Computed values

HSE06 (relaxed in HSE06) run on fluorine incorporated in place of oxygen in an amorphous oxide of In, Ga and Zn in the atomic ratio 1:2:1, O site originally coordinated by two Ga (1.82, 1.90 Å) and one In (2.20 Å), Fermi level at the CBM, referenced to ½F₂ and ½O₂ (remark: a learned potential made the glass; not checked against measurements; one site in one model) finished: formation energy (charge +1) = -0.66 eV